Computed values

With HSE06@PBE, we obtain for a 2D slab of CdSnO2 a computed electronic band gap of 2.56 eV. Calculations on ordered CdTe0.25S0.75 (space group P-43m) (+0.8% strain applied along the [111] axis) with hybrid DFT (HSE06) yield a computed electronic band gap of 1.42 eV. With PBEsol+SOC, we obtain for cubic ZrO2 (space group Fm-3m) (at 12 GPa) a computed electronic band gap of 3.44 eV. As measured, ZrO2 (cubic fluorite, Fm-3m) at ambient pressure has a band gap of 5.8 eV (indirect). With SCAN, we obtain for rhombohedral KNbO3 (space group R3m) a computed electronic band gap of 2.82 eV. Calculations on TaNbMo2P4 (space group P3m1) (+3.6% shear strain between [1-100] and [0001]) with DFT (PBE) yield a computed electronic band gap of 0.00 eV. Calculations on MgZnO2 (space group P3m1) (P3m1 order with 38% unlike pairs) with HSE06@PBE yield a computed electronic band gap of 3.28 eV. Experiment gives Mg0.5Zn0.5O (alloy) a band gap of 4.5 eV (film). Calculations on SnHfO4 (space group R-3m) (8 GPa) with HSE06@PBE yield a computed electronic band gap of 4.19 eV. With DFT (r2SCAN), we obtain for Zn2BeMgS4 (space group R3m) (+1.2% strain applied along the [1-100] axis) a computed electronic band gap of 3.32 eV.